Simulation summary

crystal & space group & system & theory & remark & result \\
\hline
substitutional In on one Al site 1.1 Å below the Al-terminated Al3Ti(110) surface & - & - & r²SCAN+rVV10 on rescaled rev-vdW-DF2 geometries & the same calculation in rev-vdW-DF2 missed its lab check on pure metals & substitution energy (In taken from gaseous InH3 minus 3/2 H2, Al returned to solid Al) -1.61 eV \\
bare Mo(110) & - & reaction MoOCl4 → MoCl4* + O* at a full inhibitor layer of acetylacetone (enol) (bound by Hacac → C5H7O2* + ½ H2; 3.3 per nm²), 1.54 nm² cell, gas at 10 Pa & transition-state theory on rev-vdW-DF2//r²SCAN+rVV10 & not checked against measurements; each molecule is taken to wait as the bound ion; from a constrained structure, not a true saddle; the adsorbed precursor is ionized, so this holds only at about one per cell; the inhibitors move aside, over an unknown barrier; with estimated vibrations & log10 of the rate constant of the reaction from the adsorbed state in s⁻¹ (400 °C) 1.4 \\
the reaction NO* → N* + O* on Ru(10-15) & - & - & r²SCAN+rVV10//rev-vdW-DF2 & not checked against measurements & reaction energy (each species adsorbed separately) -2.20 eV \\
gas-phase reaction TaF5 + NH3 → TaF4(NH2) + HF & - & - & ωB97M(2)//PBE0-D3(BJ) & not checked against measurements & reaction enthalpy at 298 K 51.3 kJ/mol \\
aqueous-phase [Rh(OH)2(H2O)4]+ & - & S = 0 state in an octahedral environment & ωB97M-V/SMD//B3LYP-D4 with no outer waters & - & intrinsic atomic orbital charge on Rh 1.37 e; mean intrinsic atomic orbital charge per water ligand 0.19 e; mean intrinsic atomic orbital charge per hydroxide ligand -0.55 e; intrinsic atomic orbital charge on the most positive H 0.444 e \\
sinoite (Si2N2O) & - & hydrogen at an interstitial site, charge -1, atom: Si with 1 H at 1.52 Å, 1 O at 1.66 Å and 3 N at 1.77 to 1.98 Å, 1.5 Å from the defect & HSE06 ΔSCF on r²SCAN geometries & such values missed their lab check; the frozen core may make Si's shifts 10 to 20% too large & core-level Si 2p binding-energy shift (relative to the perfect crystal) -1.60 eV \\
ZrSi2 & Cmcm & tungsten on the silicon site, 4c Si position, closest atom Si at 2.60 Å & DFT (PBEsol) & not checked against measurements & formation energy relative to that of W's most stable site (extreme Zr-rich limit, where a native defect costs no energy) 0.51 eV; formation energy relative to that of W's most stable site (extreme Si-rich limit, where a native defect costs no energy) 4.64 eV; formation energy relative to that of W's most stable site (chemical potentials midway between their two extremes) 1.91 eV \\
clean TiN(100) & - & bis(ethylcyclopentadienyl)ruthenium adsorbed on a full inhibitor layer of methanethiol (bound by MeSH → CH3S* + ½ H2; 6.2 per nm²), less one molecule per cell,, surface cell area 1.78 nm² & transition-state theory on r²SCAN+rVV10 & not checked against measurements; with estimated vibrations & Arrhenius activation energy of molecular desorption (250 °C) 0.56 eV; log10 of the prefactor of molecular desorption in s⁻¹ (250 °C) 18.2; log10 of the rate constant of molecular desorption in s⁻¹ (150 °C) 11.5; log10 of the rate constant of molecular desorption in s⁻¹ (250 °C) 12.8 \\